Calculated properties

| Crystal | Space group | Theory | Bulk modulus B [GPa] |
|---|---|---|---|
| Sc2GaSb | Cmcm | DFT-PBEsol | 73 |
| VFeCoNi | Pmmm | SevenNet-l3i5 (machine-learned potential) | 229 |